DFT results

| formula | space group | system | theory | remark | result |
|---|---|---|---|---|---|
| cubic CoNiCuSi | F-43m | neutral antisite Ni on the Cu sublattice, 32-atom cell | HSE06 hybrid DFT | - | average DOS within approximately ±0.4 eV of the Fermi level 0.310 states/eV per atom; spin polarization around the Fermi energy -19.09 %; largest local spin magnetic moment μ_spin 1.752 μ_B |
| TiRuIrSn | I-4m2 | - | HISS | - | average DOS within approximately ±0.4 eV of the Fermi level 0.234 states/eV per atom |
| rhombohedral Pd4In3Al | R3 | Cd incorporated on the In sublattice, 1 in 12 | SG4 | - | average DOS within approximately ±0.4 eV of the Fermi level 0.352 states/eV per atom |
| tetragonal La2Ag4ZnGa3 | P-4m2 | neutral antisite Zn on the Ag sublattice (site 2 of 3), 30-atom cell | GGA-PBEsol | - | average DOS within approximately ±0.4 eV of the Fermi level 0.622 states/eV per atom |
| Ga2Al6N7P | P3m1 | neutral Al-on-Ga antisite (next to 4 N), 48-atom cell | r2SCAN meta-GGA | - | average DOS within approximately ±0.4 eV of the Fermi level 0.055 states/eV per atom |
| USeTe | Pnma | - | PBEsol+SOC | - | average DOS within approximately ±0.4 eV of the Fermi level 1.748 states/eV per atom; largest local spin magnetic moment μ_spin 1.644 μ_B; maximum absolute local orbital moment 2.191 μ_B |
| Sc4NS | C2/m | Cl substituting for N, 1 in 6 | r2SCAN meta-GGA | - | average DOS within approximately ±0.4 eV of the Fermi level 0.693 states/eV per atom |
| monoclinic NbW3S3Se5 | Pm | P incorporated on the S sublattice (site 2 of 3), 1 in 6 | r2SCAN+SOC | - | average DOS within approximately ±0.4 eV of the Fermi level 0.340 states/eV per atom |
| tetragonal FeGe2 | I4/mcm | Mo incorporated on the Ge sublattice, 1 in 16 | r2SCAN meta-GGA | - | average DOS within approximately ±0.4 eV of the Fermi level 0.446 states/eV per atom; spin polarization around the Fermi energy -1.90 %; total magnetic moment per cell 14.37 μ_B; largest local spin magnetic moment μ_spin 2.101 μ_B |
| rhombohedral La8Ir3PdAu4 | R-3m | - | HSE12 | - | average DOS within approximately ±0.4 eV of the Fermi level 0.469 states/eV per atom |
| Ta2Mo | I4/mmm | - | OFR2 | - | average DOS within approximately ±0.4 eV of the Fermi level 0.951 states/eV per atom |
| rhombohedral PdNi3Se6 | R3 | neutral Ni vacancy defect (site 3 of 3), 30-atom cell | HSE12s | - | average DOS within approximately ±0.4 eV of the Fermi level 0.427 states/eV per atom |
| Na2AgPbCl6 | R3 | neutral Ag-on-Na antisite (site 2 of 2), 30-atom cell | DFT-LDA | - | average DOS within approximately ±0.4 eV of the Fermi level 0.396 states/eV per atom |
| tetragonal Ca2RuPt3Si4 | P-4m2 | neutral antisite Ca on the Si sublattice (site 2 of 3), 40-atom cell | AM05 | - | average DOS within approximately ±0.4 eV of the Fermi level 0.382 states/eV per atom |
| orthorhombic TaRhP | Pnma | S incorporated on the P sublattice, 1 in 8 | GGA-PBEsol | - | average DOS within approximately ±0.4 eV of the Fermi level 0.556 states/eV per atom |
| tetragonal Ni3CuAl2 | P4/mmm | neutral Ni vacancy defect (next to 4 Al, 4 Cu and 6 Ni), 24-atom cell | SCAN+rVV10 | doubtful: the cell isn't fully relaxed | average DOS within approximately ±0.4 eV of the Fermi level 0.426 states/eV per atom |